Calculated properties

According to HSE06-D3(BJ)//r2SCAN+rVV10, the reaction O-[C8H11O2Si]* + Ru(EtCp)2 → O-Ru(EtCp)* + [C8H11O2Si]EtCp (Ru(EtCp)2 = bis(ethylcyclopentadienyl)ruthenium) at a full inhibitor layer of trimethoxy(phenyl)silane (bound by SiPh(OMe)3 + H* → SiC8H11O2* + CH4O; 2.1 per nm²) on amorphous SiO2 with 4.1 OH/nm² (A = 1.45 nm² per cell) (remark: not checked against measurements; one patch of a glass that a learned potential made; the slab has a lower form) has a reaction energy (from the separated reactants to the adsorbed products) of 2.25 eV. According to r2SCAN-D4//ωB97X-D3(BJ), the GaClI + I⁺ + 2e⁻ channel in the electron ionization of gas-phase GaClI2 (remark: not checked against measurements) has a thermochemical threshold energy at 0 K of 13.17 eV. At the transition-state theory on rev-vdW-DF2//r2SCAN+rVV10 level, the reaction PCl2* → PCl* + Cl* (decomposition of an adsorbed fragment; the group's Cl moves to a surface Si atom that is two bonds from its site, and its P atom bonds to a surface Si atom that is two bonds from its site) at the two atoms of one dimer (Si-PCl2 and Si-Cl) on otherwise clean Si(001)-2×1 (2.36 nm² cell) (remark: r2SCAN+rVV10 missed its lab check on barriers; a bare dimer is flat rather than buckled in some state) shows a log10 of the rate constant of crossing the barrier in s⁻¹ (400 °C) of 11.3, a log10 of the rate constant of crossing the barrier in s⁻¹ (600 °C) of 11.6, a log10 of the rate constant of crossing the barrier in s⁻¹ (800 °C) of 11.8 and a log10 of the rate constant of crossing the barrier in s⁻¹ (1000 °C) of 11.9. At the ωB97M-V//ωB97X-D3(BJ) level, e + BrNO → Br + NO+ + 2e (dissociative ionization, gas phase) (remark: not checked against measurements) shows a thermochemical threshold energy at 0 K of 10.33 eV. At the r²SCAN level, an O atom (bonded to 2 In and 1 Ga; 3.69 Å from the defect) at interstitial H (charge -1; as a hydroxyl; nearest metals Zn at 2.4 Å, Zn at 2.6 Å, In at 2.8 Å, Zn at 3.2 Å and In at 3.3 Å) in amorphous InGaZnO4 of low density (5.53 g/cm³) (remark: such values missed their lab check; a learned potential made the glass; metals trap two of the electrons, and in HSE06 such forms are almost never as stable as charge +1) shows a quadrupole coupling C_Q of ¹⁷O of 5.66 MHz and a field-gradient asymmetry η of 0.14. According to r²SCAN, As_O in baddeleyite-type hafnia (defect charge +1, O site with CN = 3, host d(O–Hf) = 2.04–2.14 Å) (remark: such values missed their lab check) has an initial-state O 1s binding-energy shift from the perfect crystal (one atom 2.3 Å from the defect's centre) of 1.32 eV, an initial-state O 1s binding-energy shift from the perfect crystal (one atom 2.7 Å from the defect's centre, the lower in value of 2 sorts there) of 0.08 eV, an initial-state O 1s binding-energy shift from the perfect crystal (one atom 2.7 Å from the defect's centre, the higher in value of 2 sorts there) of 0.42 eV, an initial-state O 1s binding-energy shift from the perfect crystal (mean over 2 atoms 2.8 Å from the defect's centre) of 0.35 eV, an initial-state O 1s binding-energy shift from the perfect crystal (mean over 2 atoms 2.9 Å from the defect's centre) of 0.27 eV and an initial-state O 1s binding-energy shift from the perfect crystal (one atom 3.1 Å from the defect's centre) of 0.07 eV. At the HSE06 on r2SCAN geometries level, an In atom (bonded to 6 O; 2.94 Å from the defect) at interstitial H (charge +1; as a hydroxyl; nearest metals Zn at 2.4 Å, Zn at 2.5 Å, In at 2.6 Å, In at 2.7 Å and In at 2.9 Å) in amorphous oxide of In and Zn in the atomic ratio 2:1 (remark: such values missed their lab check, which had only other elements; a learned potential made the glass) shows a quadrupole coupling C_Q of ¹¹⁵In of -298 MHz. According to r2SCAN+rVV10 on rescaled r2SCAN geometries, H trapped at a vacancy of C in trigonal tantalum hemicarbide (Ta2C) in No. 164 (H adjacent to 6 Ta, relative to the defect-free crystal and gas-phase H2, pure C as reservoir for the removed C) (remark: not checked against measurements) has a solution energy (without zero-point energy) of 2.91 eV and a solution energy (with zero-point energy from r2SCAN) of 2.89 eV. At the transition-state theory on r2SCAN+rVV10 (no better than guessing on published processes) level, the initial uptake of MoOF4 after the inhibitor acetylacetone (enol) (100 Pa; a full layer wherever it stays) on clean Mo(110) vs. amorphous SiO2 with 4.1 OH/nm² (precursor pressure at the surface 10 Pa) (remark: this method missed its lab check on sticking probabilities; first steps on ideal surfaces, not a film's selectivity; one patch of a glass that a learned potential made; the limits are for a further step that takes 1 s or no time; the slab has a lower form; this approach missed its lab check on selectivity; uptake on Mo(110) is rough) shows a lower limit of log10 of the uptake rate on Mo(110) over that on SiO2 (250 °C) of -6.0, a lower limit of log10 of the uptake rate on Mo(110) over that on SiO2 (400 °C) of -7.8, a lower limit of log10 of the uptake rate on Mo(110) over that on SiO2 (550 °C) of -8.8, a upper limit of log10 of the uptake rate on Mo(110) over that on SiO2 (250 °C) of 0.0, a upper limit of log10 of the uptake rate on Mo(110) over that on SiO2 (400 °C) of -0.4 and a upper limit of log10 of the uptake rate on Mo(110) over that on SiO2 (550 °C) of -0.2. According to rev-vdW-DF2, the reaction RuCp2* → Ru(cyclo[CCHCHCHCH])(Cp)* + H* on Al-terminated RuAl(100) (remark: the barrier may be too low, as DFT didn't follow the whole path) has a C-H distance in the transition state (breaking bond) of 1.74 Å, a magnitude of the transition state's imaginary frequency (rigid slab) of 303 cm-1, a net Bader charge on the adsorbate in the transition state of -0.29 e and a zero-point correction to the forward barrier of -0.16 eV. At the r²SCAN level, Ca-doped tetragonal (P42/nmc) HfO2 with Ca on 3.12% of cation sites and compensating vacancies on 1.56% of O sites (epitaxial constraint: polar phase (111), biaxial strain -1%, orientation of lowest energy for this phase, 1 SQS, Hf31CaO63) (remark: the same calculation in r2SCAN+rVV10 missed its lab check; the tetragonal cell is distorted, and is tetragonal only on average) shows an energy relative to the polar Pca21 film of 46.8 meV per formula unit. At the HISS level, an N(Ga)2(Al) dangling-bond defect near the interfaces of Si3N4 with the polar faces of Al0.25Ga0.75N (1.0 Å into the Al0.25Ga0.75N from interface 2, the N face, (000-1), of Al0.25Ga0.75N against Si3N4, total charge 0, reaction: N• + H2 → N-H + H) (remark: one path at one site in one model; the dangling bond's spin starts on another atom; the bonds that change differ from those named; the released atom ends up bonded, not free; an end point may not be fully relaxed; more than one step, with one saddle converged; the path dips below its start; not checked against measurements) shows a forward barrier of 0.22 eV. At the ωB97X-D3(BJ) level, gaseous P(OMe)3⁺ (doublet, cation of: trimethoxyphosphine) shows a zero-point energy of 3.540 eV. At the r²SCAN level, the V_Si-H_i complex in sinoite (disilicon dinitride oxide) (net charge -3 e) shows a Bader charge of O (one atom 1.3 Å from the defect's centre) of -1.53 e, a Bader charge of N (one atom 1.8 Å from the defect's centre) of -2.21 e, a Bader charge of N (one atom 2.1 Å from the defect's centre) of -2.21 e, a Bader charge of N (one atom 2.2 Å from the defect's centre) of -2.21 e, a Bader charge of Si (one atom 2.7 Å from the defect's centre) of 3.11 e and a Bader charge of Si (mean over 2 atoms 2.9 Å from the defect's centre) of 3.11 e. At the HSE level, CsCl-type MgRh (remark: not checked against measurements) shows a product ρλ of resistivity and mean free path (constant mean free path) of 7.85 ×10⁻¹⁶ Ω m². At the HSE level, the V_B-V_N complex in c-boron nitride (net charge +1, electron spin 1/2, roughly Cs local symmetry) shows a net spin on all the B atoms of -0.02 electrons and a net spin on all the N atoms of 1.02 electrons. At the scalar-relativistic r2SCAN level, a two-atom system of uncharged Mg and Sb in free space (screened-to-unscreened ratio of the internuclear potential, for the lowest state found) (remark: not checked against measurements) shows a screening function (2 Å apart) of 0.000454, a screening function (2.2 Å apart) of 9.85e-05, a screening function (2.4 Å apart) of -7.23e-05 and a screening function (2.6 Å apart) of -0.000182. According to ωB97X-D3(BJ), gaseous WO2(OMe)2⁺ (doublet, cation of: dimethoxodioxotungsten) has a Hirshfeld charge on the W atom of 1.06 e, a least positive Hirshfeld charge on one lone O on the central W of -0.20 e, a most positive Hirshfeld charge on one lone O on the central W of -0.08 e, a Hirshfeld charge on each methoxo ligand of 0.11 e, a Hirshfeld spin population on the W atom of -0.04 and a lowest Hirshfeld spin population on one lone O on the central W of 0.17. At the r2SCAN with HSE06 band edges level, Ru_Ba in tetragonal BTO in No. 99 (best-case growth conditions for incorporation, μ_Ru = 0 eV and μ_Ba = -5.08 eV with the elemental standard states as zero) (remark: the perfect host is probably unstable at 0 K; not checked against measurements) shows a formation energy with Fermi level at valence band top (charge +5) of -4.02 eV, a formation energy with Fermi level at valence band top (charge +4) of -4.08 eV, a formation energy with Fermi level at valence band top (charge +3) of -2.50 eV, a formation energy with Fermi level at valence band top (charge +2) of -1.50 eV, a formation energy with Fermi level at valence band top (charge +1) of 0.45 eV and a formation energy with Fermi level at valence band top (charge 0) of 2.74 eV. At the ωB97M-V//ωB97X-D3(BJ) level, the gas-phase ion-pair formation e⁻ + CuCp(PH3) → CuCp⁻ + PH3⁺ + e⁻ (remark: not checked against measurements; a structure keeps a stray imaginary mode) shows a thermochemical threshold energy at 0 K of 10.78 eV. At the HSE06 on r2SCAN+rVV10 geometries level, polar α-In2Se3-type monolayer Ga2Se3 covered with a monolayer of SnSe2 (1×1 top layer, 1×1 polar bottom layer strained to fit, its intrinsic dipole pointing to SnSe2 above its fourfold side) (remark: not checked against measurements) shows a valence band offset (SnSe2's edge minus the polar layer's) of -1.089 eV, a valence band edge of SnSe2 relative to the vacuum below the polar layer of -7.796 eV, a conduction band offset (SnSe2's edge minus the polar layer's) of -1.596 eV and a conduction band edge of SnSe2 relative to the vacuum below the polar layer of -6.303 eV. According to B3LYP-D4/C-PCM, the second intermediate in the aqueous cleavage of the Si-Si bond of Si(OH)3-SiH3 (a cluster model of silicon) by HF (4 further explicit waters, etchant at 1 mol/L, associative path; at this point: with the bond broken and a new group on the center) has a Si-Si distance (bond to the leaving group) of 4.134 Å, a Si-F distance (new bond) of 1.612 Å and an angle between the new bond and the bond to the leaving group of 150 degrees. At the scalar-relativistic CCSD(T) level, a two-atom system of uncharged Rb and Os in free space (vs. Ecm, classical scattering on the repulsive part of V(r), lowest state found) (remark: not checked against measurements; less sure, as one determinant describes the pair poorly) shows a momentum-transfer cross section (at 100 eV) of 5.01 Å², a momentum-transfer cross section (at 300 eV) of 3.27 Å², a momentum-transfer cross section (at 1000 eV) of 1.86 Å² and a momentum-transfer cross section (at 3000 eV) of 1.03 Å². According to HSE06 on r2SCAN geometries, an In atom (neighbours O at 2.03, 2.08, 2.13, 2.19 and 2.29 Å; nearest metal In at 3.03 Å; 4.98 Å from the defect) at an O vacancy holding one H (charge 0; as H on metal; the missing O was bonded to 3 In and 1 Zn; nearest metals Zn at 2.1 Å, In at 2.1 Å, In at 2.2 Å, In at 2.4 Å and In at 3.4 Å) in amorphous oxide of In and Zn in the atomic ratio 5:1 (remark: not checked against measurements; a learned potential made the glass; it may ionize in a larger cell; this method's Ga and In couplings were 30 to 70% too small in two measured radicals; the isotropic part lacks core polarization; this form is never the stable one in HSE06) has an isotropic ¹¹⁵In hyperfine coupling of 35.3 MHz, a principal ¹¹⁵In hyperfine value (smallest in size) of 30.7 MHz, a principal ¹¹⁵In hyperfine value (middle in size) of 31.0 MHz and a principal ¹¹⁵In hyperfine value (largest in size) of 44.1 MHz.